Calculated properties

ZnInGaO4 (#160), Br_{O} defect, defects of charge +1 on oxygen sites surrounded by 1 Ga and 3 Zn, ordered structural model, phonon scattering by carriers ignored, mean over crystal directions; PBEsol (partly with r2SCAN force constants) + T-matrix and Boltzmann transport (remark: the same calculation in r2SCAN missed its lab check on dopants that give free carriers; the defect's scattering is probably a little low; the real, disordered material conducts heat much less well); defect concentration n_d that lowers κ_L by 10% at 300 K: 2.5e+19 per cm³; defect concentration n_d that lowers κ_L by 50% at 300 K: 8.1e+20 per cm³